First-principles data

formula; system; functional; remark; result
low-density amorphous InGaZnO₄ (5.53 g/cm³); O atom (bonded to 3 In at 2.05 to 2.13 Å), non-defective cell, melt-quench realization 3; r2SCAN with semicore states; "such values missed their lab check; a learned potential made the glass"; ¹⁷O QCC (C_Q) 3.14 MHz
amorphous multicomponent oxide with In, Ga and Zn cations in a mole ratio of 4:2:3; "O atom (bonded to 1 In, 1 Ga and 2 Zn; 3.84 Å from the defect) at interstitial H (charge -1; as a hydroxyl; nearest metals Zn at 2.4 Å, Ga at 2.5 Å, Zn at 3.0 Å, In at 3.2 Å and Ga at 3.3 Å)"; DFT-r2SCAN; "such values missed their lab check; a learned potential made the glass; it may ionize in a larger cell; metals trap two of the electrons, and in HSE06 such forms are almost never as stable as charge +1; includes a lasting rearrangement of the glass"; "¹⁷O QCC (C_Q) 1.72 MHz; η_Q 0.28"
amorphous oxide of In and Ga in the atomic ratio 1:2; "O atom (bonded to 3 In and 1 Ga; 3.35 Å from the defect) at an O vacancy (charge 0; the missing O was bonded to 2 In and 2 Ga; nearest metals Ga at 1.5 Å, In at 1.9 Å, In at 2.3 Å, Ga at 2.5 Å and Ga at 3.4 Å)"; DFT-r2SCAN; "such values missed their lab check; a learned potential made the glass"; "¹⁷O QCC (C_Q) -2.37 MHz; η_Q 0.70"
amorphous oxide of In and Ga in the atomic ratio 3:1; "O atom (bonded to 4 In; 2.88 Å from the defect) at an O vacancy (charge 0; the missing O was bonded to 3 In; nearest metals In at 1.8 Å, In at 2.2 Å, In at 2.3 Å, In at 2.8 Å and Ga at 3.8 Å)"; HSE06 on r2SCAN geometries; "such values missed their lab check; a learned potential made the glass"; ¹⁷O QCC (C_Q) 3.80 MHz
amorphous multicomponent oxide with In, Ga and Zn cations in a mole ratio of 5:1:3; O atom (bonded to 3 In and 1 Zn at 1.91 to 2.17 Å), non-defective cell, melt-quench realization 1; HSE06 on r2SCAN geometries; "such values missed their lab check; a learned potential made the glass"; ¹⁷O QCC (C_Q) -2.44 MHz
amorphous multicomponent oxide with In, Ga and Zn cations in a mole ratio of 2:1:1; "O atom (bonded to 2 In and 1 Zn; 3.25 Å from the defect) at an O vacancy holding one H (charge -1; as H on metal; the missing O was bonded to 2 In and 1 Ga; nearest metals In at 1.9 Å, Ga at 2.1 Å, In at 2.3 Å, Zn at 2.7 Å and Zn at 3.2 Å)"; LAK on r2SCAN geometries; "such values missed their lab check; a learned potential made the glass; it may ionize in a larger cell; metals trap two of the electrons, and in HSE06 such forms are almost never as stable as charge +1"; ¹⁷O QCC (C_Q) -4.89 MHz
amorphous In-Ga-Zn oxide (In:Ga:Zn = 1:2:1); "O atom (bonded to 1 In, 1 Ga and 1 Zn; 3.58 Å from the defect) at interstitial H (charge -1; as a hydroxyl; nearest metals Ga at 2.3 Å, In at 2.5 Å, Ga at 2.6 Å, In at 2.8 Å and Ga at 2.9 Å)"; DFT-r2SCAN; "such values missed their lab check; a learned potential made the glass; it may ionize in a larger cell; metals trap two of the electrons, and in HSE06 such forms are almost never as stable as charge +1; includes a lasting rearrangement of the glass"; "¹⁷O QCC (C_Q) 4.52 MHz; η_Q 0.75"
amorphous multicomponent oxide with In, Ga and Zn cations in a mole ratio of 1:1:4; "O atom (bonded to 2 Ga and 1 Zn; 3.23 Å from the defect) at an O vacancy (charge +2; the missing O was bonded to 1 Ga and 3 Zn; nearest metals Zn at 2.2 Å, Zn at 2.4 Å, Ga at 2.4 Å, Zn at 2.6 Å and Ga at 3.1 Å)"; HSE06 on r2SCAN geometries; "such values missed their lab check; a learned potential made the glass"; ¹⁷O QCC (C_Q) 4.17 MHz
amorphous multicomponent oxide with In, Ga and Zn cations in a mole ratio of 1:3:2; "O atom (bonded to 1 In, 1 Ga and 1 Zn; 3.79 Å from the defect) at interstitial H (charge -1; as a hydroxyl; nearest metals Ga at 2.4 Å, Zn at 2.6 Å, In at 3.0 Å, Ga at 3.1 Å and Zn at 3.3 Å)"; LAK on r2SCAN geometries; "such values missed their lab check; a learned potential made the glass; metals trap two of the electrons, and in HSE06 such forms are almost never as stable as charge +1; includes a lasting rearrangement of the glass"; ¹⁷O QCC (C_Q) 5.42 MHz
amorphous Ga2O3; O atom (bonded to 3 Ga at 1.83 to 1.98 Å) (the higher in coupling of 2 such), defect-free, quenched sample 1; r2SCAN with semicore states; "such values missed their lab check; a learned potential made the glass"; ¹⁷O QCC (C_Q) 5.99 MHz
amorphous In-Ga oxide (In:Ga = 2:1); O atom (bonded to 4 In at 2.07 to 2.27 Å), defect-free, quenched sample 1; DFT-r2SCAN; "such values missed their lab check; a learned potential made the glass"; "¹⁷O QCC (C_Q) -1.30 MHz; η_Q 0.56"
amorphous oxide of Ga and Zn in the atomic ratio 1:1; "O atom (bonded to 2 Ga and 1 Zn; 3.28 Å from the defect) at interstitial H (charge +1; as a hydroxyl; nearest metals Ga at 2.4 Å, Ga at 2.4 Å, Ga at 2.9 Å, Ga at 3.1 Å and Ga at 3.7 Å)"; HSE06 on r2SCAN geometries; "such values missed their lab check; a learned potential made the glass"; ¹⁷O QCC (C_Q) 5.54 MHz
amorphous oxide of In and Ga in the atomic ratio 1:1; "O atom (bonded to 2 In and 1 Ga; 3.56 Å from the defect) at interstitial H (charge -1; as a hydroxyl; nearest metals In at 2.6 Å, In at 2.7 Å, Ga at 2.8 Å, In at 2.8 Å and In at 3.0 Å)"; LAK on r2SCAN geometries; "such values missed their lab check; a learned potential made the glass; the structure isn't a minimum in HSE06; metals trap two of the electrons, and in HSE06 such forms are almost never as stable as charge +1; includes a lasting rearrangement of the glass"; ¹⁷O QCC (C_Q) 4.50 MHz